Task: estimate the LAK on r2SCAN geometries result for a Zn atom (bonded to 5 O; 2.95 Å from the defect) at interstitial H (charge -1; as a hydroxyl; nearest metals Zn at 2.4 Å, Ga at 2.5 Å, In at 2.6 Å, In at 2.7 Å and Zn at 3.0 Å) in amorphous InGaZnO4 (cooled at 3 K/ps) (remark: such values missed their lab check; a learned potential made the glass; it may ionize in a larger cell; metals trap two of the electrons, and in HSE06 such forms are almost never as stable as charge +1; includes a lasting rearrangement of the glass).
Answer: QCC C_Q for Zn-67 -27.7 MHz